First-principles data

WC run on Cs2ScAgF6 (Fm-3m, No. 225), neutral silver interstitial, 40-site supercell (remark: doubtful: the moment doesn't fit the electron count, so bands are partly filled on this k-mesh) finished: total spin moment ms of the cell = 0.873 Bohr magnetons, maximum local spin moment = 0.139 Bohr magnetons
DFT (PBEsol) run on CsKIn2I4 (P2/m), neutral Cs vacancy, 32-atom cell finished: total spin moment ms of the cell = 1 Bohr magnetons, maximum local spin moment = 0.322 Bohr magnetons
r2SCAN+rVV10 run on W3MoSSe7 (Pm, No. 6), neutral antisite tungsten on the selenium sublattice (site 4 of 7), 24-site supercell finished: total spin moment ms of the cell = 2 Bohr magnetons, maximum local spin moment = 1.200 Bohr magnetons
r2SCAN meta-GGA run on M-type LuTaO4 (C2/c), Te substituting for Ta, 1 in 4 finished: total spin moment ms of the cell = 1 Bohr magnetons, maximum local spin moment = 0.181 Bohr magnetons
r2SCAN meta-GGA run on Na2LiTlCl6 (R3, No. 146), lead substitutional on sodium (site 1 of 2), sublattice concentration 1/6 finished: total spin moment ms of the cell = 1 Bohr magnetons, maximum local spin moment = 0.311 Bohr magnetons
PBEsol+SOC run on KIBr2 (R-3m, No. 166), tellurium substitutional on bromine, sublattice concentration 1/14 finished: total spin moment ms of the cell = 0.998 Bohr magnetons, maximum local spin moment = 0.319 Bohr magnetons, maximum absolute site-resolved orbital moment m_orb = 0.264 Bohr magnetons
BEEF-vdW run on Li4CuCl5 (R3m, No. 160), magnesium substitutional on lithium (site 3 of 4), sublattice concentration 1/16 (remark: doubtful: the moment doesn't fit the electron count, so bands are partly filled on this k-mesh) finished: total spin moment ms of the cell = 0.556 Bohr magnetons, maximum local spin moment = 0.030 Bohr magnetons
r2SCAN+rVV10 run on OsRuP4 (P2/m, No. 10), manganese substitutional on ruthenium, sublattice concentration 1/8 finished: total spin moment ms of the cell = 1 Bohr magnetons, maximum local spin moment = 1.274 Bohr magnetons
r2SCAN meta-GGA run on MgGeAs2 (I-42d), V substituting for Mg, 1 in 10 finished: total spin moment ms of the cell = 3 Bohr magnetons, maximum local spin moment = 2.376 Bohr magnetons
DFT (PBEsol) run on Zr3GeO8 (I-42m, No. 121), phosphorus substitutional on germanium, sublattice concentration 1/4 (remark: doubtful) finished: total spin moment ms of the cell = 0.315 Bohr magnetons, maximum local spin moment = 0.042 Bohr magnetons
r2SCAN meta-GGA run on Y2Sc5InN8 (C2/m), neutral Sc vacancy (site 3 of 3), 32-atom cell (remark: doubtful: the moment doesn't fit the electron count, so bands are partly filled on this k-mesh) finished: total spin moment ms of the cell = 2.647 Bohr magnetons, maximum local spin moment = 0.597 Bohr magnetons
TASK run on Ba2OsH6 (Fm-3m, No. 225), neutral osmium vacancy, 36-site supercell finished: total spin moment ms of the cell = 2 Bohr magnetons, maximum local spin moment = 0.651 Bohr magnetons